## TaCrNi₁₄ (P4/mmm)
r²SCAN results
average net Bader charge per Ta atom: 1.33 e
average net Bader charge per Cr atom: 0.89 e
average net Bader charge per Ni atom: -0.16 e